Q: What does harmonic transition-state theory on RPBE//rev-vdW-DF2 give for the SiH₃CH₃* fragmentation step giving CH₃* + SiH₃* on an Mo(110) slab (remark: it probably has a faster way to split)?
A: The log10 of the forward rate constant in s⁻¹ at 200 °C is 7.9, the log10 of the forward rate constant in s⁻¹ at 300 °C is 8.8, the log10 of the forward rate constant in s⁻¹ at 400 °C is 9.5, the log10 kb (s⁻¹ per site, unit coverages) at 300 °C is 4.8 and the log10 of the reactive sticking probability at 300 °C is 0.0.

Task: estimate the r2SCAN+rVV10 result for t-HfO₂ (P42/nmc) (+1% biaxial strain relative to the polar phase's (111) plane, lowest-energy orientation for this phase).
Answer: effective coordination number of Hf 6.5, mean bond length at Hf sites 2.137 Å, effective coordination number of O 3.2 and mean bond length at O sites 2.137 Å